First-principles data

transition-state theory on r2SCAN+rVV10 run on a-Si3N4 with 4.3 NH2/nm² and 4.3 NH/nm², HfCl4 adsorbed on a full inhibitor layer of pinacolborane (bound by HBpin + H* → BC6H12O2* + H2; 1.7 per nm²), 1.16 nm² cell, gas at 10 Pa (remark: not checked against measurements; one patch of a glass that a learned potential made; the slab has a lower form; with estimated vibrations) finished: lg θ_eq for molecular adsorption at 250 °C, with no reactions considered = 0.0
transition-state theory on rev-vdW-DF2//r2SCAN+rVV10 run on clean tungsten (110) surface, Mo(C6H6)2 adsorbed on a full inhibitor layer of aniline (bound by aniline → C6H6N* + ½ H2; 2.7 per nm²), 1.48 nm² cell, gas at 10 Pa (remark: not checked against measurements; a structure isn't fully relaxed; with estimated vibrations) finished: lg θ_eq for molecular adsorption at 250 °C, with no reactions considered = -6.9
transition-state theory on optB88-vdW//r2SCAN+rVV10 run on clean copper (111) surface, dicobalt hexacarbonyl tert-butylacetylene adsorbed on a full inhibitor layer of aniline (bound by aniline → C6H6N* + ½ H2; 5.4 per nm²), less one molecule per cell,, 1.48 nm² cell, gas at 10 Pa (remark: not checked against measurements; with estimated vibrations) finished: lg θ_eq for molecular adsorption at 250 °C, with no reactions considered = -5.7
transition-state theory on r2SCAN+rVV10 run on (0001)-oriented wurtzite ZnO with a hydroxyl-terminated surface carrying 5.6 bridged OH groups/nm², bis(cyclopentadienyl)ruthenium adsorbed, 1.08 nm² cell, gas at 10 Pa (remark: not checked against measurements; the polar slab has an unscreened field) finished: lg θ_eq for molecular adsorption at 250 °C, with no reactions considered = -5.1
transition-state theory on rev-vdW-DF2//r2SCAN+rVV10 run on clean ruthenium (0001) surface, tricarbonyl(trimethylenemethane)ruthenium adsorbed on a full inhibitor layer of phenylphosphonic acid (bound by PhPO3H2 → PC6H6O3* + ½ H2; 1.9 per nm²), less one molecule per cell,, 1.57 nm² cell, gas at 10 Pa (remark: not checked against measurements; with estimated vibrations) finished: lg θ_eq for molecular adsorption at 250 °C, with no reactions considered = 0.0
transition-state theory on optB88-vdW//r2SCAN+rVV10 run on amorphous SiO2 with 4.1 OH/nm², HfCl4 adsorbed on a full inhibitor layer of phenylphosphonic acid (bound by PhPO3H2 + OH* → PC6H6O3* + H2O; 3.4 per nm²), 1.45 nm² cell, gas at 10 Pa (remark: not checked against measurements; one patch of a glass that a learned potential made; the slab has a lower form; with estimated vibrations) finished: lg θ_eq for molecular adsorption at 250 °C, with no reactions considered = -0.1
transition-state theory on rev-vdW-DF2//r2SCAN+rVV10 run on clean platinum (111) surface, tetrakis(dimethylamido)hafnium adsorbed on a full inhibitor layer of butylphosphonic acid (bound by BuPO3H2 → PC4H10O3* + ½ H2; 4.8 per nm²), 1.67 nm² cell, gas at 10 Pa (remark: not checked against measurements; with estimated vibrations) finished: lg θ_eq for molecular adsorption at 250 °C, with no reactions considered = -8.9
transition-state theory on rev-vdW-DF2//r2SCAN+rVV10 run on clean a-HfO2 surface, tetrakis(dimethylamido)hafnium adsorbed on a full inhibitor layer of aniline (bound by aniline → C6H6N* + H*; 1.7 per nm²), 1.19 nm² cell, gas at 10 Pa (remark: not checked against measurements; one patch of a glass that a learned potential made; with estimated vibrations) finished: lg θ_eq for molecular adsorption at 250 °C, with no reactions considered = -6.2
transition-state theory on rev-vdW-DF2//r2SCAN+rVV10 run on hydroxylated monoclinic ZrO2(-111), with 4.5 bridging OH per nm², carrying the product of O-H* + Mo(NMe2)4 → O-Mo(NMe2)3* + HNMe2, H2 adsorbed, 1.33 nm² cell, gas at 10 Pa (remark: not checked against measurements; a bond of the adsorbed molecule is much longer than in the gas; includes a rearrangement of the surface; the precursor's own reaction is doubtful) finished: lg θ_eq for molecular adsorption at 250 °C, with no reactions considered = -9.9
transition-state theory on rev-vdW-DF2//r2SCAN+rVV10 run on wurtzite-structure (B4) CoO(0001) with 5.7 bridging OH per nm², standing in for the native oxide of cobalt, (1,3-cyclohexadiene)(p-cymene)ruthenium adsorbed, 1.40 nm² cell, gas at 10 Pa (remark: not checked against measurements; this method nearly closes the oxide's gap) finished: lg θ_eq for molecular adsorption at 250 °C, with no reactions considered = -6.3
transition-state theory on rev-vdW-DF2//r2SCAN+rVV10 run on bare Mo(110), MoO2Cl2 adsorbed on a full inhibitor layer of (dimethylamino)dimethyl(octyl)silane (bound by SiMe2(nOct)(NMe2) → SiC12H28N* + ½ H2; 2.6 per nm²), 1.54 nm² cell, gas at 10 Pa (remark: not checked against measurements; the adsorbed precursor is ionized, so this holds only at about one per cell; with estimated vibrations) finished: lg θ_eq for molecular adsorption at 400 °C, with no reactions considered = -4.9
transition-state theory on r2SCAN+rVV10 run on TiN(111) capped with a complete NH layer in place of the next N layer, tricarbonyl(2,3-dimethylbutadiene)ruthenium adsorbed, 0.93 nm² cell, gas at 10 Pa (remark: not checked against measurements) finished: lg θ_eq for molecular adsorption at 250 °C, with no reactions considered = -8.5
transition-state theory on optB88-vdW//r2SCAN+rVV10 run on clean iridium (111) surface, HfCl4 adsorbed on a full inhibitor layer of butanethiol (bound by BuSH → C4H9S* + ½ H2; 5.7 per nm²), less one molecule per cell,, 1.59 nm² cell, gas at 10 Pa (remark: not checked against measurements; with estimated vibrations) finished: lg θ_eq for molecular adsorption at 250 °C, with no reactions considered = -5.9
transition-state theory on rev-vdW-DF2//r2SCAN+rVV10 run on NH2/H-terminated Si(100)-(2×1) (one of each per dimer, all NH2 on the same side of the dimer row), (cyclopentadienyl)tris(dimethylamido)hafnium adsorbed, 1.18 nm² cell, gas at 10 Pa (remark: not checked against measurements) finished: lg θ_eq for molecular adsorption at 250 °C, with no reactions considered = -9.9
transition-state theory on rev-vdW-DF2//r2SCAN+rVV10 run on amorphous Al2O3 with 7.2 OH per nm², MoO2Cl2 adsorbed on a full inhibitor layer of trimethoxy(phenyl)silane (bound by SiPh(OMe)3 + H* → SiC8H11O2* + CH4O; 1.8 per nm²), 1.11 nm² cell, gas at 10 Pa (remark: not checked against measurements; one patch of a glass that a learned potential made; the slab has a lower form; with estimated vibrations) finished: lg θ_eq for molecular adsorption at 400 °C, with no reactions considered = -10.7
transition-state theory on optB88-vdW//r2SCAN+rVV10 run on O-MoOF3*-bearing amorphous WO3 surface (4.1 OH per nm², representing native WOx) formed by O-H* + MoOF4 → O-MoOF3* + HF, H2 adsorbed, 1.46 nm² cell, gas at 10 Pa (remark: not checked against measurements; one patch of a glass that a learned potential made; the precursor's own reaction is doubtful) finished: lg θ_eq for molecular adsorption at 250 °C, with no reactions considered = -6.3
transition-state theory on optB88-vdW//r2SCAN+rVV10 run on bare C54-phase TiSi2(001), H2 adsorbed on a full inhibitor layer of ethanol (bound by EtOH → C2H5O* + H*; 5.1 per nm²), 1.57 nm² cell, gas at 10 Pa (remark: r2SCAN+rVV10 missed its lab check on layers' densities and losses; the reference surface relaxed to a lower form; the slab has a lower form) finished: lg θ_eq for molecular adsorption at 250 °C, with no reactions considered = -6.1
transition-state theory on HSE06-D3(BJ)//r2SCAN+rVV10 run on amorphous Ta2O5 (4.7 OH/nm²) after O-H* + RuCp2 → O-Ru(C5H5)* + CpH, H2 adsorbed, 1.27 nm² cell, gas at 10 Pa (remark: not checked against measurements; a bond of the adsorbed molecule is much longer than in the gas; one patch of a glass that a learned potential made; the reference surface relaxed to a lower form; the slab has a lower form) finished: lg θ_eq for molecular adsorption at 250 °C, with no reactions considered = -6.1
transition-state theory on rev-vdW-DF2//r2SCAN+rVV10 run on AlN(0001), with NH2 on three in four of the top Al atoms and NH3 on the rest, carrying the product of Mo(C6H6)2 → Mo(C6H6)* + C6H6, H2 adsorbed, 1.00 nm² cell, gas at 10 Pa (remark: not checked against measurements; the polar slab has an unscreened field; the precursor's own reaction is doubtful) finished: lg θ_eq for molecular adsorption at 250 °C, with no reactions considered = -6.4
transition-state theory on HSE06-D3(BJ)//r2SCAN+rVV10 run on amorphous MoO3 with 4.1 OH/nm² (model of the native oxide on Mo), MoCl5 adsorbed on a full inhibitor layer of pyridine (bound by pyridine → C5H4N* + H*; 2.0 per nm²), 1.46 nm² cell, gas at 10 Pa (remark: not checked against measurements; its electronic state is in doubt; one patch of a glass that a learned potential made; with estimated vibrations) finished: lg θ_eq for molecular adsorption at 400 °C, with no reactions considered = -0.4
transition-state theory on optB88-vdW//r2SCAN+rVV10 run on clean rhodium (111) surface, tricarbonyl(trimethylenemethane)ruthenium adsorbed, 0.99 nm² cell, gas at 10 Pa (remark: not checked against measurements; its electronic state is in doubt; r2SCAN+rVV10's magnetism here may be an artefact) finished: lg θ_eq for molecular adsorption at 250 °C, with no reactions considered = 0.0
transition-state theory on rev-vdW-DF2//r2SCAN+rVV10 run on bare (010) surface plane of NiSi (Pnma indexing, shortest cell edge along b), bis(ethylcyclopentadienyl)ruthenium adsorbed on a full inhibitor layer of aniline (bound by aniline → C6H6N* + H*; 2.7 per nm²), 1.13 nm² cell, gas at 10 Pa (remark: not checked against measurements; the slab has a lower form; with estimated vibrations) finished: lg θ_eq for molecular adsorption at 250 °C, with no reactions considered = -6.5
transition-state theory on HSE06-D3(BJ)//r2SCAN+rVV10 run on amorphous InGaZnO4 with 6.9 OH/nm², tetrakis(tert-butoxo)hafnium adsorbed, 2.33 nm² cell, gas at 10 Pa (remark: not checked against measurements; includes a rearrangement of the surface; one patch of a glass that a learned potential made; the adsorbed molecule has a nearly broken bond; the slab has a lower form) finished: lg θ_eq for molecular adsorption at 250 °C, with no reactions considered = 0.0